{"formula": "CsAg2AuBr8", "sg": "#2", "xc": "r2SCAN+rVV10", "energy above hull [meV/atom]": 55, "cohesive energy [eV/atom]": 2.45, "density [g/cm³]": 5.22, "formation energy with spin-orbit coupling [eV/atom]": -0.550}
{"formula": "CdInCrO4", "sg": "#74", "xc": "r2SCAN+U", "energy above hull [meV/atom]": 30, "density [g/cm³]": 6.44}
{"formula": "NbPd2Au6", "sg": "#12", "xc": "r²SCAN", "mean Bader basin volume (Nb) [Å³]": 12.8, "mean Bader basin volume (Pd) [Å³]": 15.8, "mean Bader basin volume (Au) [Å³]": 17.9}
{"formula": "gallium nitride", "sg": "#136", "xc": "r²SCAN", "mean Bader basin volume (Ga) [Å³]": 9.6, "mean Bader basin volume (N) [Å³]": 14.2}